Calculated properties

NO adsorbed on Al/Ir-terminated IrAl(110) / rev-vdW-DF2 / adsorption zero-point energy difference, adsorbed minus free state: 0.08 eV / net atoms-in-molecules (AIM) charge of the adsorbate: -0.27 e / work-function difference between the surface with and without the adsorbate, one adsorbate per 1.02 nm²: -0.18 eV / maximum harmonic vibrational wavenumber of the adsorbate: 1806 cm^-1
MoOI4 adsorbed on Si-terminated Mo3Si(110) / rev-vdW-DF2 / adsorption zero-point energy difference, adsorbed minus free state: 0.02 eV / net atoms-in-molecules (AIM) charge of the adsorbate: -1.69 e / work-function difference between the surface with and without the adsorbate, one adsorbate per 1.35 nm²: 0.63 eV / maximum harmonic vibrational wavenumber of the adsorbate: 560 cm^-1
CH$_{3}$CH(CH$_{3}$)OH adsorbed on Al-terminated γ-TiAl(110) / rev-vdW-DF2 / adsorption zero-point energy difference, adsorbed minus free state: 0.03 eV / net atoms-in-molecules (AIM) charge of the adsorbate: -0.15 e / work-function difference between the surface with and without the adsorbate, one adsorbate per 1.37 nm²: -0.67 eV / maximum harmonic vibrational wavenumber of the adsorbate: 3336 cm^-1
EtCpH adsorbed on Ru(10-15), EtCpH: 1-ethylcyclopentadiene / rev-vdW-DF2 / adsorption zero-point energy difference, adsorbed minus free state: -0.02 eV / net atoms-in-molecules (AIM) charge of the adsorbate: -0.26 e / work-function difference between the surface with and without the adsorbate, one adsorbate per 1.35 nm²: -0.66 eV / maximum harmonic vibrational wavenumber of the adsorbate: 3096 cm^-1
SiHI$_{3}$/δ-Ni$_{2}$Si(100) (Ni-terminated, axes b < a < c) / rev-vdW-DF2 (remark: some starts fell apart, so it may be short-lived) / adsorption zero-point energy difference, adsorbed minus free state: -0.04 eV / net atoms-in-molecules (AIM) charge of the adsorbate: -0.05 e / work-function difference between the surface with and without the adsorbate, one adsorbate per 1.05 nm²: -0.11 eV / maximum harmonic vibrational wavenumber of the adsorbate: 1764 cm^-1
adsorbed BCl$_{3}$ on Ni(111) / rev-vdW-DF2 / adsorption zero-point energy difference, adsorbed minus free state: -0.02 eV / net atoms-in-molecules (AIM) charge of the adsorbate: -0.50 e / work-function difference between the surface with and without the adsorbate, one adsorbate per 0.85 nm²: -0.24 eV / maximum harmonic vibrational wavenumber of the adsorbate: 568 cm^-1
adsorbed cyclo-CH$_{2}$CH$_{2}$CH$_{2}$CH$_{2}$CH$_{2}$CH$_{2}$ on the (211) surface of iridium / rev-vdW-DF2 / adsorption zero-point energy difference, adsorbed minus free state: -0.09 eV / net atoms-in-molecules (AIM) charge of the adsorbate: 0.12 e / work-function difference between the surface with and without the adsorbate, one adsorbate per 1.09 nm²: -0.90 eV / maximum harmonic vibrational wavenumber of the adsorbate: 2982 cm^-1
adsorbed HN(CH$_{3}$)$_{2}$ on W(110) / rev-vdW-DF2 / adsorption zero-point energy difference, adsorbed minus free state: 0.06 eV / net atoms-in-molecules (AIM) charge of the adsorbate: 0.02 e / work-function difference between the surface with and without the adsorbate, one adsorbate per 1.14 nm²: -0.92 eV / maximum harmonic vibrational wavenumber of the adsorbate: 3277 cm^-1
SiI3OC(CH3)(CHC(CH3)(O)) adsorbed on Si-terminated MnP-type RhSi(011) (axes b < a < c) / rev-vdW-DF2 (remark: a lower, chelated state may have been missed) / adsorption zero-point energy difference, adsorbed minus free state: -0.01 eV / net atoms-in-molecules (AIM) charge of the adsorbate: -1.27 e / work-function difference between the surface with and without the adsorbate, one adsorbate per 1.58 nm²: -0.35 eV / maximum harmonic vibrational wavenumber of the adsorbate: 3081 cm^-1
adsorbed CoO on Co(0001) / rev-vdW-DF2 / adsorption zero-point energy difference, adsorbed minus free state: 0.04 eV / net atoms-in-molecules (AIM) charge of the adsorbate: -0.65 e / work-function difference between the surface with and without the adsorbate, one adsorbate per 0.85 nm²: -0.36 eV / maximum harmonic vibrational wavenumber of the adsorbate: 412 cm^-1
adsorbed PF$_{3}$ on the Si-terminated (011) facet of PtSi (axes chosen so that b < a < c) / rev-vdW-DF2 / adsorption zero-point energy difference, adsorbed minus free state: 0.05 eV / net atoms-in-molecules (AIM) charge of the adsorbate: 0.10 e / work-function difference between the surface with and without the adsorbate, one adsorbate per 1.58 nm²: -0.05 eV / maximum harmonic vibrational wavenumber of the adsorbate: 845 cm^-1
CH3Br adsorbed on Si-terminated tetragonal MoSi2(112) / rev-vdW-DF2 / adsorption zero-point energy difference, adsorbed minus free state: 0.02 eV / net atoms-in-molecules (AIM) charge of the adsorbate: 0.06 e / work-function difference between the surface with and without the adsorbate, one adsorbate per 1.24 nm²: -0.49 eV / maximum harmonic vibrational wavenumber of the adsorbate: 3104 cm^-1